DFT results

Compound  System  Functional  Remark  Bader charge of Hf (ground state) [e]  Bader charge of Hf (with the core hole, counting its charge) [e]
hydroxylated monoclinic HfO2(-111), with 2.3 terminal OH, 2.3 bridging OH and 2.3 H2O per nm²  surface Hf atom (bonded to 6 O, and to N of the adsorbate; 1.9 Å below the adsorbate-free surface's top heavy atom) beside reacted Hf(NMe2)4 (split into C6H19HfN3 (with H from the slab, on Hf and O) and C2H7N (with H from the slab, with no bond to the surface)), coverage 0.76 per nm²  r2SCAN on r2SCAN+rVV10 geometries  other products may be lower  2.61  2.73